First-principles data

Within DFT-LDA, MnIn2S2Se2 in No. 5 (spins parallel) is found to have a largest spin moment on one atom of 4.346 μB.

Within r²SCAN, TiBiO3 in No. 221 is found to have a lowest optical phonon at the zone centre (negative if imaginary) of -93.28 cm⁻¹.

Within GGA-PBEsol, Ba2TlNbO6 in No. 12 is found to have a theoretical band gap of 2.11 eV.

SrNbSe3 in Pm-3m was studied in HSE, where its volume equals 25.9 Å³/atom.